At the r2SCAN+rVV10 level, Sr2MgBiSb [Cmc21] shows a Sr-projected ⟨ω_ph⟩ of 102 cm^-1, a Mg-projected ⟨ω_ph⟩ of 209 cm^-1, a Bi-projected ⟨ω_ph⟩ of 70 cm^-1 and a Sb-projected ⟨ω_ph⟩ of 101 cm^-1.
At the DFT (r2SCAN) level, Cs₂H₂P₂O₇ [C2/c, monoclinic] shows a Cs-projected ⟨ω_ph⟩ of 58 cm^-1, a H-projected ⟨ω_ph⟩ of 1575 cm^-1, a P-projected ⟨ω_ph⟩ of 622 cm^-1 and an O-projected ⟨ω_ph⟩ of 491 cm^-1.
According to r2SCAN+U, BiCr₃(BO₃)₄ [R32, rhombohedral] has a Bi-projected ⟨ω_ph⟩ of 99 cm^-1, a Cr-projected ⟨ω_ph⟩ of 323 cm^-1, a B-projected ⟨ω_ph⟩ of 890 cm^-1 and an O-projected ⟨ω_ph⟩ of 520 cm^-1.
At the r2SCAN+rVV10 level, Ba₃MgUS₆ [R3̄c, rhombohedral] shows a Ba-projected ⟨ω_ph⟩ of 90 cm^-1, a Mg-projected ⟨ω_ph⟩ of 239 cm^-1, a U-projected ⟨ω_ph⟩ of 99 cm^-1 and a S-projected ⟨ω_ph⟩ of 210 cm^-1.
At the r2SCAN+U level, Cu₃NiF₆ [P1̄, triclinic] shows a Cu-projected ⟨ω_ph⟩ of 155 cm^-1, a Ni-projected ⟨ω_ph⟩ of 225 cm^-1 and a F-projected ⟨ω_ph⟩ of 282 cm^-1.
According to r2SCAN+rVV10, BaSn₂S₃ [P2₁/m, monoclinic] has a Ba-projected ⟨ω_ph⟩ of 84 cm^-1, a Sn-projected ⟨ω_ph⟩ of 101 cm^-1 and a S-projected ⟨ω_ph⟩ of 201 cm^-1.
At the r2SCAN+U level, YCu₃V₄O₁₂ [C2/m, monoclinic] shows an Y-projected ⟨ω_ph⟩ of 137 cm^-1, a Cu-projected ⟨ω_ph⟩ of 200 cm^-1, a V-projected ⟨ω_ph⟩ of 290 cm^-1 and an O-projected ⟨ω_ph⟩ of 418 cm^-1.
According to r2SCAN+rVV10, SrCaSn₂Te₄ [P2/m, monoclinic] has a Sr-projected ⟨ω_ph⟩ of 111 cm^-1, a Ca-projected ⟨ω_ph⟩ of 147 cm^-1, a Sn-projected ⟨ω_ph⟩ of 71 cm^-1 and a Te-projected ⟨ω_ph⟩ of 85 cm^-1.
According to DFT (r2SCAN), Ru₄Al₃B₂ [P4/mmm, tetragonal] has a Ru-projected ⟨ω_ph⟩ of 204 cm^-1, an Al-projected ⟨ω_ph⟩ of 307 cm^-1 and a B-projected ⟨ω_ph⟩ of 506 cm^-1.
According to DFT (r2SCAN), Chevrel phase CaMo₆S₈ has a Ca-projected ⟨ω_ph⟩ of 104 cm^-1, a Mo-projected ⟨ω_ph⟩ of 208 cm^-1 and a S-projected ⟨ω_ph⟩ of 265 cm^-1.
According to r2SCAN+rVV10, TlErS₂ [R3̄m, rhombohedral] has a Tl-projected ⟨ω_ph⟩ of 44 cm^-1, an Er-projected ⟨ω_ph⟩ of 106 cm^-1 and a S-projected ⟨ω_ph⟩ of 221 cm^-1.
According to r2SCAN+U, LaNiO₃ [R3̄c, rhombohedral] has a La-projected ⟨ω_ph⟩ of 126 cm^-1, a Ni-projected ⟨ω_ph⟩ of 296 cm^-1 and an O-projected ⟨ω_ph⟩ of 352 cm^-1.
At the DFT (r2SCAN) level, AgZnAsO₄ [I4̄, tetragonal] shows an Ag-projected ⟨ω_ph⟩ of 70 cm^-1, a Zn-projected ⟨ω_ph⟩ of 179 cm^-1, an As-projected ⟨ω_ph⟩ of 323 cm^-1 and an O-projected ⟨ω_ph⟩ of 453 cm^-1.
At the DFT (r2SCAN) level, Er₃Cu₃Sb₄ [I4̄3d, cubic] shows an Er-projected ⟨ω_ph⟩ of 89 cm^-1, a Cu-projected ⟨ω_ph⟩ of 159 cm^-1 and a Sb-projected ⟨ω_ph⟩ of 127 cm^-1.
At the DFT (r2SCAN) level, Mo2FeB2 [P4/mbm] shows a Mo-projected ⟨ω_ph⟩ of 222 cm^-1, a Fe-projected ⟨ω_ph⟩ of 240 cm^-1 and a B-projected ⟨ω_ph⟩ of 553 cm^-1.
According to DFT (r2SCAN), BaSr₂MgSi₂O₈ [P3̄m1, trigonal] has a Ba-projected ⟨ω_ph⟩ of 97 cm^-1, a Sr-projected ⟨ω_ph⟩ of 140 cm^-1, a Mg-projected ⟨ω_ph⟩ of 334 cm^-1, a Si-projected ⟨ω_ph⟩ of 597 cm^-1 and an O-projected ⟨ω_ph⟩ of 445 cm^-1.
According to r2SCAN+U, Ag₂NiF₄ [Pbam, orthorhombic] has an Ag-projected ⟨ω_ph⟩ of 87 cm^-1, a Ni-projected ⟨ω_ph⟩ of 234 cm^-1 and a F-projected ⟨ω_ph⟩ of 270 cm^-1.
At the DFT (r2SCAN) level, Zn₃ScGaO₆ [R3m, rhombohedral] shows a Zn-projected ⟨ω_ph⟩ of 187 cm^-1, a Sc-projected ⟨ω_ph⟩ of 268 cm^-1, a Ga-projected ⟨ω_ph⟩ of 251 cm^-1 and an O-projected ⟨ω_ph⟩ of 453 cm^-1.
At the DFT (r2SCAN) level, CuAlTeS [Cc, monoclinic] shows a Cu-projected ⟨ω_ph⟩ of 116 cm^-1, an Al-projected ⟨ω_ph⟩ of 298 cm^-1, a Te-projected ⟨ω_ph⟩ of 121 cm^-1 and a S-projected ⟨ω_ph⟩ of 266 cm^-1.
According to r2SCAN+rVV10, zinc-blende silver iodide has an Ag-projected ⟨ω_ph⟩ of 68 cm^-1 and an I-projected ⟨ω_ph⟩ of 85 cm^-1.
At the r2SCAN+rVV10 level, CsGdS₂ [R3̄m, rhombohedral] shows a Cs-projected ⟨ω_ph⟩ of 64 cm^-1, a Gd-projected ⟨ω_ph⟩ of 107 cm^-1 and a S-projected ⟨ω_ph⟩ of 212 cm^-1.
According to r2SCAN+rVV10, AgCuZnSiTe4 [I-4] has an Ag-projected ⟨ω_ph⟩ of 89 cm^-1, a Cu-projected ⟨ω_ph⟩ of 131 cm^-1, a Zn-projected ⟨ω_ph⟩ of 127 cm^-1, a Si-projected ⟨ω_ph⟩ of 305 cm^-1 and a Te-projected ⟨ω_ph⟩ of 115 cm^-1.
At the DFT (r2SCAN) level, MgRuO4 [Pnc2] shows a Mg-projected ⟨ω_ph⟩ of 308 cm^-1, a Ru-projected ⟨ω_ph⟩ of 247 cm^-1 and an O-projected ⟨ω_ph⟩ of 434 cm^-1.
At the r2SCAN+rVV10 level, NbP₂S₆ [P1, triclinic] shows a Nb-projected ⟨ω_ph⟩ of 160 cm^-1, a P-projected ⟨ω_ph⟩ of 403 cm^-1 and a S-projected ⟨ω_ph⟩ of 245 cm^-1.
At the r2SCAN+rVV10 level, BaMg₂Bi₂ [P3̄m1, trigonal] shows a Ba-projected ⟨ω_ph⟩ of 80 cm^-1, a Mg-projected ⟨ω_ph⟩ of 197 cm^-1 and a Bi-projected ⟨ω_ph⟩ of 74 cm^-1.
According to DFT (r2SCAN), strontium tetraphosphate (Sr₃P₄O₁₃) [P1̄, triclinic] has a Sr-projected ⟨ω_ph⟩ of 128 cm^-1, a P-projected ⟨ω_ph⟩ of 640 cm^-1 and an O-projected ⟨ω_ph⟩ of 511 cm^-1.
At the DFT (r2SCAN) level, cadmoindite (cadmium indium sulfide) shows a Cd-projected ⟨ω_ph⟩ of 100 cm^-1, an In-projected ⟨ω_ph⟩ of 117 cm^-1 and a S-projected ⟨ω_ph⟩ of 243 cm^-1.
According to DFT (r2SCAN), calcium pyroborate (Ca₂B₂O₅) [P2₁/c, monoclinic] has a Ca-projected ⟨ω_ph⟩ of 227 cm^-1, a B-projected ⟨ω_ph⟩ of 903 cm^-1 and an O-projected ⟨ω_ph⟩ of 491 cm^-1.
According to DFT (r2SCAN), CuSi₂P₃ [Cc, monoclinic] has a Cu-projected ⟨ω_ph⟩ of 160 cm^-1, a Si-projected ⟨ω_ph⟩ of 349 cm^-1 and a P-projected ⟨ω_ph⟩ of 324 cm^-1.
According to r2SCAN+U, double perovskite Y₂CoMnO₆ has an Y-projected ⟨ω_ph⟩ of 181 cm^-1, a Co-projected ⟨ω_ph⟩ of 228 cm^-1, a Mn-projected ⟨ω_ph⟩ of 348 cm^-1 and an O-projected ⟨ω_ph⟩ of 426 cm^-1.
According to r2SCAN+rVV10, K₂NiAs₂ [Cmcm, orthorhombic] has a K-projected ⟨ω_ph⟩ of 112 cm^-1, a Ni-projected ⟨ω_ph⟩ of 166 cm^-1 and an As-projected ⟨ω_ph⟩ of 146 cm^-1.
At the DFT (r2SCAN) level, BiRuS [P21/c] shows a Bi-projected ⟨ω_ph⟩ of 110 cm^-1, a Ru-projected ⟨ω_ph⟩ of 197 cm^-1 and a S-projected ⟨ω_ph⟩ of 308 cm^-1.